Calculated properties

crystal	functional	remark	thermochemical threshold energy at 0 K [eV]
gas-phase ion-pair formation e⁻ + TiCl3(StBu) → TiCl3⁻ + StBu⁺ (rearranged) + e⁻	B2GP-PLYP-D3(BJ)//ωB97X-D3(BJ)	not checked against measurements	7.42
gas-phase ion-pair formation e⁻ + Se(NH2)(NEtMe) → Se(NEtMe)⁺ + NH2⁻ + e⁻	CCSD(T)//ωB97X-D3(BJ)	not checked against measurements	8.98
gas-phase dissociative ionization e⁻ + GaMe(NCO) → Ga(NCO) + CH3⁺ + 2 e⁻	B2GP-PLYP-D3(BJ)//ωB97X-D3(BJ)	not checked against measurements	10.67
the gas-phase dissociative ionization e⁻ + SiPh → Si + Ph⁺ + 2 e⁻	B2GP-PLYP-D3(BJ)//ωB97X-D3(BJ)	not checked against measurements	11.76